Relaxed structures from a DFT study of Co at the Σ5 (001) twist grain boundary in fcc Ir

They can include metastable forms and reference structures, such as a clean host or a free molecule. Learned potentials proposed many of the starting structures, and made any amorphous part.

A periodic cell (CoIr139, net moment 2.4 μB), relaxed in r2SCAN with the first 20 atoms held:
140
Lattice="6.0794 6.0794 0 -6.0794 6.0794 0 -1.2228 -2.4329 27.4378" pbc="T T T"
Ir -0.001 0.001 0.864
Ir -0.001 6.08 0.864
Ir -1.23 2.445 1.172
Ir 1.23 3.635 1.172
Ir -2.444 4.85 1.172
Ir 3.635 4.849 1.172
Ir -3.634 7.31 1.171
Ir 2.445 7.31 1.171
Ir -1.23 8.524 1.172
Ir 1.23 9.714 1.172
Ir -1.815 -0.624 26.271
Ir -0.621 1.839 26.271
Ir -3.026 3.052 26.274
Ir 3.053 3.052 26.274
Ir -5.492 4.243 26.271
Ir 0.587 4.243 26.271
Ir -1.815 5.455 26.271
Ir -0.621 7.919 26.271
Ir -4.259 6.686 26.572
Ir 1.82 6.686 26.572
Ir 0.606 1.811 3.003
Ir -3.039 3.04 3.044
Ir 3.04 3.04 3.042
Ir -0.604 4.266 3.005
Ir -4.264 5.473 3.005
Ir 1.813 5.474 3.005
Ir -1.81 6.686 3.005
Ir 4.267 6.686 3.005
Ir 0.607 7.892 3.004
Ir -0.604 10.348 3.004
Ir 0.001 0.001 4.944
Ir -1.205 2.429 4.947
Ir 1.206 3.643 4.945
Ir -2.428 4.874 4.947
Ir 3.645 4.875 4.944
Ir 0.002 6.08 4.943
Ir -3.641 7.285 4.945
Ir 2.431 7.286 4.947
Ir -1.203 8.516 4.945
Ir 1.208 9.731 4.948
Ir 0.627 1.822 6.868
Ir -3.038 3.04 6.866
Ir 3.042 3.04 6.876
Ir -0.619 4.259 6.868
Ir -4.257 5.46 6.867
Ir 1.823 5.455 6.869
Ir -1.819 6.704 6.868
Ir 4.261 6.7 6.867
Ir 0.622 7.901 6.867
Ir -0.623 10.338 6.869
Ir 0.002 0 8.786
Ir -1.2 2.429 8.785
Ir 1.219 3.64 8.802
Ir -2.428 4.877 8.785
Ir 3.642 4.862 8.803
Ir 0.002 6.08 8.786
Ir -3.638 7.297 8.802
Ir 2.432 7.282 8.785
Ir -1.215 8.518 8.803
Ir 1.205 9.729 8.785
Ir -1.818 0.596 10.724
Ir 0.618 1.818 10.723
Ir -3.036 3.039 10.68
Co 3.043 3.039 10.651
Ir -0.592 4.261 10.725
Ir -4.257 5.484 10.724
Ir 1.82 5.464 10.721
Ir -1.815 6.696 10.722
Ir 0.598 7.9 10.725
Ir -0.612 10.343 10.723
Ir 1.269 3.633 12.527
Ir 3.633 4.811 12.525
Ir -3.626 7.347 12.528
Ir -1.26 8.527 12.527
Ir -1.226 2.441 12.55
Ir -4.844 3.641 12.55
Ir -2.44 4.847 12.551
Ir 2.448 7.311 12.552
Ir 0.005 -0.002 12.837
Ir 0.006 6.077 12.838
Ir -3.045 3.039 14.592
Ir 3.034 3.04 14.576
Ir -0.605 1.806 14.886
Ir -5.489 4.272 14.883
Ir 0.588 4.27 14.867
Ir -1.81 5.484 14.881
Ir 4.265 5.488 14.863
Ir -4.277 6.673 14.862
Ir 1.799 6.676 14.88
Ir -0.602 7.888 14.87
Ir -0.004 0.001 16.746
Ir -2.44 1.222 16.712
Ir 1.226 2.43 16.706
Ir -1.231 3.646 16.707
Ir -3.653 4.856 16.712
Ir 2.425 4.853 16.709
Ir -0.004 6.081 16.747
Ir -2.438 7.305 16.709
Ir 1.223 8.511 16.71
Ir -1.235 9.728 16.703
Ir -1.841 -0.605 18.647
Ir -0.61 1.832 18.649
Ir -3.046 3.039 18.644
Ir 3.033 3.039 18.642
Ir -5.479 4.246 18.649
Ir 0.602 4.244 18.647
Ir -1.84 5.475 18.649
Ir -0.611 7.913 18.647
Ir -4.25 6.684 18.654
Ir 1.829 6.684 18.656
Ir -0.003 -0.008 20.581
Ir -2.43 1.225 20.573
Ir -4.875 2.422 20.574
Ir 1.205 2.422 20.574
Ir -1.222 3.655 20.566
Ir -3.653 4.863 20.573
Ir 2.428 4.863 20.574
Ir -0.004 6.072 20.58
Ir -2.431 7.304 20.573
Ir -1.222 9.734 20.567
Ir -1.826 -0.598 22.498
Ir -0.615 1.814 22.498
Ir -3.055 3.042 22.492
Ir 3.025 3.043 22.492
Ir -5.464 4.252 22.498
Ir 0.615 4.252 22.498
Ir -1.826 5.481 22.498
Ir -4.259 6.688 22.504
Ir 1.821 6.688 22.503
Ir -0.615 7.893 22.499
Ir 0.007 0.001 24.442
Ir -2.449 1.215 24.44
Ir -4.865 2.423 24.438
Ir 1.214 2.423 24.438
Ir -1.221 3.646 24.397
Ir -3.651 4.873 24.436
Ir 2.428 4.873 24.436
Ir 0.007 6.08 24.443
Ir -2.449 7.295 24.44
Ir -1.221 9.725 24.397

A periodic cell (CoIr139, net moment 2.3 μB), relaxed in r2SCAN with the first 20 atoms held:
140
Lattice="6.0794 6.0794 0 -6.0794 6.0794 0 -1.2228 -2.4329 27.4378" pbc="T T T"
Ir -0.001 0.001 0.864
Ir -0.001 6.08 0.864
Ir -1.23 2.445 1.172
Ir 1.23 3.635 1.172
Ir -2.444 4.85 1.172
Ir 3.635 4.849 1.172
Ir -3.634 7.31 1.171
Ir 2.445 7.31 1.171
Ir -1.23 8.524 1.172
Ir 1.23 9.714 1.172
Ir -1.815 -0.624 26.271
Ir -0.621 1.839 26.271
Ir -3.026 3.052 26.274
Ir 3.053 3.052 26.274
Ir -5.492 4.243 26.271
Ir 0.587 4.243 26.271
Ir -1.815 5.455 26.271
Ir -0.621 7.919 26.271
Ir -4.259 6.686 26.572
Ir 1.82 6.686 26.572
Ir 0.606 1.811 3.003
Ir -3.039 3.04 3.043
Ir 3.04 3.04 3.043
Ir -0.604 4.268 3.004
Ir -4.266 5.473 3.004
Ir 1.813 5.473 3.005
Ir -1.811 6.686 3.005
Ir 4.269 6.686 3.004
Ir 0.607 7.89 3.003
Ir -0.604 10.347 3.004
Ir 0.001 0 4.946
Ir -1.203 2.434 4.944
Ir 1.206 3.646 4.945
Ir -2.433 4.875 4.944
Ir 3.647 4.875 4.944
Ir 0.001 6.08 4.946
Ir -3.644 7.285 4.944
Ir 2.436 7.284 4.944
Ir -1.203 8.514 4.944
Ir 1.206 9.725 4.944
Ir 0.624 1.821 6.868
Ir -3.038 3.04 6.869
Ir 3.041 3.04 6.869
Ir -0.622 4.258 6.869
Ir -4.257 5.457 6.869
Ir 1.822 5.457 6.869
Ir -1.819 6.702 6.868
Ir 4.26 6.701 6.868
Ir 0.625 7.901 6.868
Ir -0.621 10.338 6.869
Ir 0.002 0 8.792
Ir -1.202 2.433 8.794
Ir 1.207 3.644 8.792
Ir -2.433 4.874 8.792
Ir 3.647 4.875 8.794
Ir 0.002 6.079 8.79
Ir -3.644 7.283 8.794
Ir 2.436 7.284 8.792
Ir -1.203 8.513 8.792
Ir 1.206 9.725 8.794
Ir -1.808 0.607 10.734
Ir 0.609 1.81 10.735
Ir -3.037 3.039 10.697
Ir 3.042 3.039 10.697
Ir -0.603 4.267 10.731
Ir -4.268 5.472 10.734
Ir 1.815 5.473 10.73
Ir -1.812 6.685 10.73
Ir 0.607 7.893 10.731
Ir -0.606 10.35 10.735
Ir -1.226 2.447 12.576
Ir -4.848 3.633 12.576
Ir 1.236 3.637 12.558
Ir -2.443 4.845 12.558
Ir 3.632 4.848 12.575
Ir -3.627 7.309 12.577
Ir 2.449 7.312 12.559
Ir -1.229 8.522 12.558
Ir 0.004 -0.002 12.867
Ir 0.005 6.078 12.851
Ir -3.046 3.04 14.604
Ir 3.033 3.04 14.606
Ir -0.601 1.773 14.918
Ir -5.493 4.308 14.915
Ir 0.592 4.271 14.891
Ir -1.813 5.481 14.889
Ir 4.302 5.488 14.913
Ir -4.314 6.673 14.913
Ir 1.8 6.679 14.888
Ir -0.608 7.887 14.893
Ir -2.43 1.218 16.721
Ir 1.218 2.423 16.719
Ir -1.225 3.637 16.714
Ir -3.665 4.86 16.721
Ir 2.435 4.863 16.718
Ir -2.451 7.296 16.717
Ir 1.215 8.522 16.716
Ir -1.228 9.736 16.716
Co -0.005 0.002 16.792
Ir -0.005 6.081 16.763
Ir -1.828 -0.599 18.639
Ir -0.606 1.821 18.639
Ir -3.047 3.04 18.649
Ir 3.033 3.039 18.649
Ir -5.485 4.258 18.638
Ir -4.262 6.68 18.646
Ir 0.605 4.243 18.656
Ir -1.843 5.471 18.656
Ir 1.831 6.688 18.663
Ir -0.615 7.915 18.656
Ir -0.004 -0.007 20.574
Ir -2.429 1.225 20.574
Ir -4.875 2.425 20.574
Ir 1.205 2.421 20.574
Ir -1.222 3.653 20.567
Ir -3.655 4.864 20.574
Ir 2.43 4.864 20.574
Ir -0.004 6.072 20.584
Ir -2.433 7.305 20.574
Ir -1.222 9.736 20.566
Ir -1.826 -0.596 22.498
Ir -0.613 1.814 22.498
Ir -3.055 3.043 22.494
Ir 3.024 3.043 22.495
Ir -5.467 4.252 22.497
Ir 0.62 4.254 22.496
Ir -1.825 5.477 22.495
Ir -4.259 6.686 22.503
Ir 1.818 6.693 22.501
Ir -0.62 7.892 22.496
Ir 0.008 0.001 24.443
Ir -2.449 1.216 24.439
Ir -4.867 2.424 24.438
Ir 1.214 2.423 24.437
Ir -1.22 3.645 24.397
Ir -3.651 4.873 24.436
Ir 2.429 4.875 24.437
Ir 0.006 6.08 24.441
Ir -2.45 7.294 24.44
Ir -1.222 9.725 24.397

A periodic cell (CoIr139, net moment 2.3 μB), relaxed in r2SCAN with the first 20 atoms held:
140
Lattice="6.0794 6.0794 0 -6.0794 6.0794 0 -1.2228 -2.4329 27.4378" pbc="T T T"
Ir -0.001 0.001 0.864
Ir -0.001 6.08 0.864
Ir -1.23 2.445 1.172
Ir 1.23 3.635 1.172
Ir -2.444 4.85 1.172
Ir 3.635 4.849 1.172
Ir -3.634 7.31 1.171
Ir 2.445 7.31 1.171
Ir -1.23 8.524 1.172
Ir 1.23 9.714 1.172
Ir -1.815 -0.624 26.271
Ir -0.621 1.839 26.271
Ir -3.026 3.052 26.274
Ir 3.053 3.052 26.274
Ir -5.492 4.243 26.271
Ir 0.587 4.243 26.271
Ir -1.815 5.455 26.271
Ir -0.621 7.919 26.271
Ir -4.259 6.686 26.572
Ir 1.82 6.686 26.572
Ir 0.606 1.809 3.003
Ir -3.04 3.039 3.043
Ir 3.04 3.039 3.043
Ir -0.605 4.266 3.004
Ir -4.266 5.472 3.005
Ir 1.813 5.472 3.005
Ir -1.811 6.684 3.004
Ir 4.268 6.685 3.005
Ir 0.606 7.889 3.003
Ir -0.605 10.346 3.004
Ir 0.001 -0.003 4.946
Ir -1.203 2.431 4.944
Ir 1.204 3.643 4.945
Ir -2.433 4.872 4.944
Ir 3.646 4.872 4.944
Ir 0.001 6.078 4.946
Ir -3.644 7.282 4.944
Ir 2.435 7.281 4.945
Ir -1.204 8.512 4.944
Ir 1.206 9.723 4.946
Ir 0.623 1.817 6.869
Ir -3.037 3.036 6.87
Ir 3.04 3.035 6.868
Ir -0.622 4.254 6.869
Ir -4.257 5.454 6.869
Ir 1.821 5.453 6.869
Ir -1.82 6.699 6.868
Ir 4.258 6.696 6.869
Ir 0.624 7.897 6.869
Ir -0.622 10.333 6.869
Ir 0.002 -0.006 8.791
Ir -1.201 2.428 8.794
Ir 1.206 3.64 8.792
Ir -2.433 4.872 8.792
Ir 3.644 4.865 8.796
Ir -0.002 6.076 8.793
Ir -3.646 7.279 8.795
Ir 2.434 7.276 8.794
Ir -1.204 8.509 8.793
Ir 1.206 9.72 8.791
Ir -1.812 0.598 10.727
Ir 0.612 1.797 10.745
Ir -3.037 3.037 10.689
Ir 3.039 3.027 10.7
Ir -0.604 4.262 10.732
Ir -4.269 5.473 10.737
Ir 1.809 5.465 10.734
Ir -1.815 6.68 10.738
Ir 0.607 7.888 10.733
Ir -0.605 10.34 10.731
Ir -1.229 2.435 12.553
Ir -4.844 3.64 12.559
Ir 1.233 3.62 12.565
Ir -2.449 4.842 12.56
Ir 3.633 4.84 12.557
Ir -3.628 7.299 12.613
Ir 2.453 7.309 12.56
Ir -1.231 8.524 12.564
Ir 0.007 6.075 12.845
Ir 0.023 0.004 12.868
Ir 3.017 3.032 14.624
Ir -3.048 3.055 14.605
Ir -0.587 1.801 14.887
Ir -5.49 4.285 14.885
Ir 0.589 4.274 14.894
Ir -1.814 5.504 14.876
Ir 4.279 5.498 14.88
Co -4.301 6.666 14.888
Ir 1.8 6.679 14.889
Ir -0.609 7.886 14.896
Ir 0.016 0.014 16.748
Ir -2.431 1.236 16.713
Ir 1.234 2.424 16.692
Ir -1.235 3.656 16.704
Ir -3.659 4.87 16.704
Ir 2.43 4.852 16.714
Ir -2.457 7.305 16.699
Ir 1.224 8.521 16.712
Ir -1.233 9.734 16.704
Ir -0.007 6.081 16.76
Ir -1.837 -0.602 18.648
Ir -0.605 1.84 18.647
Ir -3.041 3.04 18.647
Ir 3.034 3.042 18.642
Ir -5.475 4.253 18.646
Ir -1.844 5.481 18.649
Ir -4.249 6.69 18.649
Ir -0.609 7.92 18.648
Ir 0.599 4.257 18.659
Ir 1.834 6.689 18.659
Ir -0.003 -0.002 20.579
Ir -2.432 1.234 20.571
Ir -4.88 2.425 20.572
Ir 1.207 2.428 20.573
Ir -1.221 3.658 20.57
Ir -3.652 4.867 20.573
Ir 2.435 4.869 20.572
Ir -0.001 6.07 20.577
Ir -2.43 7.307 20.572
Ir -1.22 9.739 20.568
Ir -1.825 -0.593 22.499
Ir -0.615 1.818 22.498
Ir -3.056 3.046 22.493
Ir 3.027 3.045 22.491
Ir -5.465 4.254 22.497
Ir 0.617 4.254 22.5
Ir -1.826 5.484 22.498
Ir -4.259 6.69 22.503
Ir 1.821 6.69 22.503
Ir -0.614 7.894 22.498
Ir 0.007 0.003 24.441
Ir -2.449 1.217 24.44
Ir -4.866 2.424 24.437
Ir 1.216 2.425 24.437
Ir -1.221 3.647 24.399
Ir -3.652 4.874 24.436
Ir 2.429 4.875 24.436
Ir 0.008 6.081 24.442
Ir -2.448 7.295 24.439
Ir -1.221 9.727 24.399

A periodic cell (CoIr139, net moment 2.3 μB), relaxed in r2SCAN with the first 20 atoms held:
140
Lattice="6.0794 6.0794 0 -6.0794 6.0794 0 -1.2228 -2.4329 27.4378" pbc="T T T"
Ir -0.001 0.001 0.864
Ir -0.001 6.08 0.864
Ir -1.23 2.445 1.172
Ir 1.23 3.635 1.172
Ir -2.444 4.85 1.172
Ir 3.635 4.849 1.172
Ir -3.634 7.31 1.171
Ir 2.445 7.31 1.171
Ir -1.23 8.524 1.172
Ir 1.23 9.714 1.172
Ir -1.815 -0.624 26.271
Ir -0.621 1.839 26.271
Ir -3.026 3.052 26.274
Ir 3.053 3.052 26.274
Ir -5.492 4.243 26.271
Ir 0.587 4.243 26.271
Ir -1.815 5.455 26.271
Ir -0.621 7.919 26.271
Ir -4.259 6.686 26.572
Ir 1.82 6.686 26.572
Ir 0.605 1.809 3.003
Ir -3.04 3.039 3.043
Ir 3.038 3.04 3.044
Ir -0.606 4.268 3.002
Ir -4.266 5.472 3.006
Ir 1.812 5.474 3.005
Ir -1.812 6.687 3.006
Ir 4.266 6.686 3.005
Ir 0.606 7.892 3.003
Ir -0.606 10.348 3
Ir -0.001 -0.002 4.947
Ir -1.205 2.432 4.944
Ir 1.202 3.646 4.944
Ir -2.436 4.875 4.944
Ir 3.642 4.875 4.944
Ir -0.002 6.081 4.945
Ir -3.647 7.284 4.944
Ir 2.433 7.283 4.945
Ir -1.205 8.515 4.945
Ir 1.205 9.725 4.946
Ir 0.619 1.82 6.868
Ir -3.036 3.038 6.873
Ir 3.036 3.039 6.87
Ir -0.625 4.257 6.865
Ir -4.26 5.457 6.87
Ir 1.813 5.459 6.871
Ir -1.823 6.701 6.869
Ir 4.254 6.694 6.87
Ir 0.621 7.907 6.87
Ir -0.626 10.336 6.867
Ir -0.001 0 8.792
Ir -1.214 2.436 8.784
Ir 1.2 3.64 8.795
Ir -2.438 4.88 8.793
Ir 3.643 4.872 8.793
Ir 0 6.075 8.788
Ir -3.65 7.282 8.799
Ir 2.431 7.279 8.79
Ir -1.211 8.51 8.794
Ir 1.199 9.724 8.793
Ir -1.808 0.601 10.728
Ir 0.614 1.802 10.749
Ir -3.037 3.042 10.682
Ir 3.029 3.019 10.694
Ir -0.614 4.272 10.735
Ir -4.267 5.491 10.743
Ir 1.8 5.465 10.73
Ir -1.826 6.692 10.74
Ir 0.598 7.891 10.73
Ir -0.612 10.349 10.734
Ir -1.231 2.445 12.547
Ir -4.844 3.641 12.548
Ir 1.241 3.619 12.556
Ir 3.62 4.836 12.559
Ir -2.465 4.85 12.565
Co -3.623 7.336 12.55
Ir 2.447 7.313 12.55
Ir -1.242 8.525 12.557
Ir 0.012 0.016 12.818
Ir -0.011 6.081 12.838
Ir -3.044 3.037 14.598
Ir 3.031 3.025 14.577
Ir -4.265 6.673 14.824
Ir -0.587 1.81 14.879
Ir -5.489 4.276 14.877
Ir 0.599 4.273 14.888
Ir -1.806 5.49 14.879
Ir 4.275 5.489 14.881
Ir 1.802 6.674 14.879
Ir -0.607 7.886 14.884
Ir 0.009 0.005 16.743
Ir -2.431 1.23 16.708
Ir 1.239 2.427 16.695
Ir -1.226 3.647 16.707
Ir -3.649 4.86 16.705
Ir 2.433 4.857 16.715
Ir -2.439 7.306 16.705
Ir 1.227 8.512 16.708
Ir -1.225 9.729 16.706
Ir -0.001 6.08 16.754
Ir -1.831 -0.602 18.645
Ir -0.605 1.834 18.648
Ir -3.042 3.043 18.641
Ir 3.039 3.04 18.643
Ir -5.474 4.247 18.648
Ir 0.607 4.244 18.648
Ir -1.837 5.475 18.649
Ir -0.606 7.914 18.649
Ir -4.245 6.686 18.654
Ir 1.837 6.686 18.654
Ir 0.001 -0.006 20.581
Ir -2.426 1.227 20.573
Ir -4.871 2.423 20.573
Ir 1.209 2.424 20.573
Ir -1.218 3.656 20.566
Ir -3.649 4.864 20.573
Ir 2.433 4.865 20.572
Ir 0.001 6.071 20.579
Ir -2.427 7.305 20.573
Ir -1.217 9.736 20.566
Ir -1.823 -0.597 22.499
Ir -0.612 1.816 22.498
Ir -3.053 3.043 22.491
Ir 3.028 3.043 22.491
Ir -5.462 4.253 22.499
Ir 0.618 4.252 22.498
Ir -1.823 5.482 22.498
Ir -4.256 6.688 22.503
Ir 1.824 6.689 22.502
Ir -0.612 7.894 22.498
Ir 0.009 0.002 24.442
Ir -2.448 1.216 24.44
Ir -4.864 2.423 24.437
Ir 1.216 2.423 24.438
Ir -1.22 3.646 24.397
Ir -3.649 4.873 24.436
Ir 2.43 4.873 24.436
Ir 0.009 6.081 24.442
Ir -2.448 7.295 24.439
Ir -1.221 9.725 24.397

A periodic cell (CoIr139, net moment 2.3 μB), relaxed in r2SCAN with the first 20 atoms held:
140
Lattice="6.0794 6.0794 0 -6.0794 6.0794 0 -1.2228 -2.4329 27.4378" pbc="T T T"
Ir -0.001 0.001 0.864
Ir -0.001 6.08 0.864
Ir -1.23 2.445 1.172
Ir 1.23 3.635 1.172
Ir -2.444 4.85 1.172
Ir 3.635 4.849 1.172
Ir -3.634 7.31 1.171
Ir 2.445 7.31 1.171
Ir -1.23 8.524 1.172
Ir 1.23 9.714 1.172
Ir -1.815 -0.624 26.271
Ir -0.621 1.839 26.271
Ir -3.026 3.052 26.274
Ir 3.053 3.052 26.274
Ir -5.492 4.243 26.271
Ir 0.587 4.243 26.271
Ir -1.815 5.455 26.271
Ir -0.621 7.919 26.271
Ir -4.259 6.686 26.572
Ir 1.82 6.686 26.572
Ir 0.606 1.809 3.003
Ir -3.038 3.039 3.043
Ir 3.04 3.038 3.044
Ir -0.604 4.266 3.005
Ir -4.266 5.471 3.002
Ir 1.813 5.472 3.001
Ir -1.809 6.684 3.005
Ir 4.268 6.685 3.005
Ir 0.607 7.89 3.004
Ir -0.605 10.346 3.005
Ir 0 -0.003 4.945
Ir -1.202 2.431 4.945
Ir 1.206 3.64 4.945
Ir -2.431 4.873 4.943
Ir 3.646 4.873 4.944
Ir 0.004 6.076 4.947
Ir -3.643 7.28 4.944
Ir 2.437 7.283 4.945
Ir -1.203 8.511 4.944
Ir 1.206 9.723 4.944
Ir 0.623 1.812 6.871
Ir -3.036 3.042 6.872
Ir 3.042 3.034 6.87
Ir -0.613 4.252 6.871
Ir -4.255 5.453 6.866
Ir 1.825 5.453 6.866
Ir -1.817 6.696 6.869
Ir 4.254 6.698 6.87
Ir 0.626 7.897 6.869
Ir -0.62 10.333 6.87
Ir 0.007 -0.002 8.788
Ir -1.197 2.428 8.79
Ir 1.209 3.642 8.793
Ir -2.434 4.863 8.784
Ir 3.65 4.866 8.795
Ir 0.003 6.076 8.792
Ir -3.638 7.276 8.795
Ir 2.438 7.276 8.793
Ir -1.2 8.506 8.799
Ir 1.203 9.719 8.793
Ir -1.809 0.595 10.728
Ir 0.617 1.799 10.731
Ir -3.039 3.038 10.683
Ir 3.063 3.025 10.693
Ir -0.598 4.27 10.729
Ir -4.269 5.463 10.733
Ir 1.814 5.465 10.733
Ir -1.799 6.692 10.748
Ir 0.591 7.889 10.745
Ir -0.609 10.33 10.741
Ir -1.228 2.44 12.548
Ir -2.444 4.843 12.546
Ir 2.446 7.311 12.549
Co -1.251 8.529 12.548
Ir -4.846 3.615 12.565
Ir 1.246 3.621 12.559
Ir 3.636 4.83 12.556
Ir -3.611 7.318 12.557
Ir 0.001 -0.018 12.838
Ir -0.014 6.086 12.82
Ir -3.043 3.043 14.599
Ir 3.05 3.036 14.579
Ir -0.602 7.901 14.831
Ir -0.603 1.81 14.886
Ir -5.495 4.277 14.882
Ir 0.585 4.279 14.883
Ir -1.815 5.502 14.873
Ir 4.268 5.483 14.879
Ir -4.282 6.686 14.883
Ir 1.795 6.676 14.873
Ir -2.442 1.228 16.711
Ir 1.222 2.44 16.712
Ir -1.239 3.656 16.702
Ir -3.655 4.862 16.712
Ir 2.423 4.863 16.712
Ir -0.008 6.094 16.743
Ir -2.436 7.319 16.698
Ir 1.218 8.516 16.702
Ir -1.236 9.728 16.7
Ir -0.005 0.005 16.755
Ir -0.613 1.842 18.647
Ir -3.051 3.044 18.641
Ir 3.033 3.045 18.643
Ir -5.479 4.249 18.649
Ir 0.598 4.255 18.645
Ir -1.841 5.481 18.649
Ir -0.613 7.918 18.646
Ir -1.842 -0.599 18.65
Ir -4.25 6.691 18.654
Ir 1.826 6.689 18.655
Ir -0.003 -0.003 20.579
Ir -2.432 1.229 20.572
Ir -4.876 2.426 20.574
Ir 1.203 2.429 20.572
Ir -1.224 3.66 20.565
Ir -3.654 4.868 20.573
Ir 2.425 4.868 20.574
Ir -0.006 6.077 20.581
Ir -2.432 7.309 20.573
Ir -1.222 9.738 20.566
Ir -1.827 -0.595 22.497
Ir -0.616 1.818 22.498
Ir -3.056 3.045 22.492
Ir 3.024 3.046 22.491
Ir -5.465 4.255 22.498
Ir 0.614 4.255 22.499
Ir -1.828 5.485 22.498
Ir -4.26 6.692 22.503
Ir 1.82 6.69 22.504
Ir -0.616 7.897 22.499
Ir 0.006 0.003 24.442
Ir -2.45 1.217 24.44
Ir -4.865 2.425 24.437
Ir 1.214 2.424 24.437
Ir -1.222 3.647 24.397
Ir -3.651 4.875 24.437
Ir 2.428 4.875 24.437
Ir 0.006 6.082 24.442
Ir -2.45 7.297 24.44
Ir -1.222 9.727 24.397

A periodic cell (CoIr139, net moment 2.3 μB), relaxed in r2SCAN with the first 20 atoms held:
140
Lattice="6.0794 6.0794 0 -6.0794 6.0794 0 -1.2228 -2.4329 27.4378" pbc="T T T"
Ir -0.001 0.001 0.864
Ir -0.001 6.08 0.864
Ir -1.23 2.445 1.172
Ir 1.23 3.635 1.172
Ir -2.444 4.85 1.172
Ir 3.635 4.849 1.172
Ir -3.634 7.31 1.171
Ir 2.445 7.31 1.171
Ir -1.23 8.524 1.172
Ir 1.23 9.714 1.172
Ir -1.815 -0.624 26.271
Ir -0.621 1.839 26.271
Ir -3.026 3.052 26.274
Ir 3.053 3.052 26.274
Ir -5.492 4.243 26.271
Ir 0.587 4.243 26.271
Ir -1.815 5.455 26.271
Ir -0.621 7.919 26.271
Ir -4.259 6.686 26.572
Ir 1.82 6.686 26.572
Ir 0.605 1.811 3.003
Ir -3.04 3.041 3.043
Ir 3.039 3.04 3.043
Ir -0.606 4.268 3.004
Ir -4.267 5.474 3.005
Ir 1.812 5.474 3.004
Ir -1.812 6.687 3.005
Ir 4.267 6.687 3.005
Ir 0.605 7.891 3.004
Ir -0.605 10.348 3.004
Ir 0 0.001 4.946
Ir -1.206 2.435 4.944
Ir 1.203 3.646 4.944
Ir -2.436 4.875 4.945
Ir 3.644 4.877 4.944
Ir -0.001 6.08 4.946
Ir -3.645 7.285 4.943
Ir 2.433 7.285 4.944
Ir -1.206 8.515 4.944
Ir 1.203 9.726 4.945
Ir 0.622 1.823 6.868
Ir -3.042 3.039 6.87
Ir 3.037 3.041 6.868
Ir -0.625 4.259 6.869
Ir -4.26 5.458 6.87
Ir 1.819 5.459 6.869
Ir -1.823 6.703 6.867
Ir 4.257 6.703 6.868
Ir 0.619 7.903 6.869
Ir -0.625 10.339 6.869
Ir -0.001 0.005 8.793
Ir -1.205 2.434 8.792
Ir 1.202 3.647 8.794
Ir -2.437 4.876 8.791
Ir 3.642 4.876 8.792
Ir -0.003 6.08 8.791
Ir -3.648 7.286 8.793
Ir 2.43 7.283 8.793
Ir -1.212 8.517 8.796
Ir 1.2 9.727 8.794
Ir -1.817 0.607 10.73
Ir 0.604 1.818 10.739
Ir -3.039 3.039 10.689
Ir 3.03 3.043 10.7
Ir -0.604 4.272 10.737
Ir -4.268 5.475 10.731
Ir 1.799 5.469 10.743
Ir -1.818 6.688 10.73
Ir 0.601 7.894 10.729
Ir -0.611 10.354 10.735
Ir -1.232 2.45 12.559
Ir -4.846 3.635 12.557
Ir 1.222 3.635 12.611
Ir -2.44 4.846 12.559
Ir 3.62 4.849 12.565
Ir -3.629 7.317 12.567
Ir 2.441 7.313 12.556
Ir -1.233 8.528 12.557
Ir 0.003 -0.005 12.846
Ir 0.009 6.062 12.867
Ir -3.029 3.043 14.606
Ir 3.027 3.058 14.625
Ir -0.584 1.809 14.879
Ir -5.486 4.272 14.893
Co 0.583 4.295 14.892
Ir -1.796 5.485 14.882
Ir 4.27 5.484 14.892
Ir -4.28 6.68 14.89
Ir 1.793 6.659 14.882
Ir -0.589 7.875 14.884
Ir -2.429 1.227 16.709
Ir 1.225 2.449 16.696
Ir -1.216 3.653 16.697
Ir 2.419 4.844 16.695
Ir -3.644 4.854 16.714
Ir 0.009 6.061 16.75
Ir -2.432 7.303 16.71
Ir 1.236 8.502 16.711
Ir -1.234 9.721 16.709
Ir -0.004 0.004 16.761
Ir -0.605 1.837 18.648
Ir -3.044 3.035 18.647
Ir 3.036 3.038 18.643
Ir 0.608 4.243 18.642
Ir -1.832 5.471 18.647
Ir -0.608 7.911 18.648
Ir -1.829 -0.603 18.657
Ir -5.473 4.24 18.652
Ir -4.243 6.682 18.656
Ir 1.836 6.679 18.654
Ir -0.005 -0.01 20.577
Ir -2.427 1.223 20.576
Ir -4.865 2.424 20.571
Ir 1.207 2.422 20.572
Ir -1.218 3.654 20.566
Ir -3.649 4.87 20.571
Ir 2.432 4.862 20.573
Ir 0.002 6.071 20.579
Ir -2.426 7.302 20.575
Ir -1.216 9.726 20.564
Ir -1.824 -0.6 22.499
Ir -0.613 1.813 22.499
Ir -3.052 3.044 22.492
Ir 3.027 3.04 22.491
Ir -5.462 4.251 22.497
Ir 0.618 4.251 22.498
Ir -1.824 5.482 22.498
Ir -4.258 6.687 22.502
Ir 1.824 6.687 22.503
Ir -0.611 7.892 22.499
Ir 0.008 0 24.441
Ir -2.448 1.215 24.442
Ir -4.863 2.423 24.437
Ir 1.214 2.422 24.436
Ir -1.22 3.646 24.396
Ir -3.65 4.873 24.437
Ir 2.43 4.871 24.436
Ir 0.01 6.08 24.441
Ir -2.447 7.295 24.443
Ir -1.22 9.724 24.396
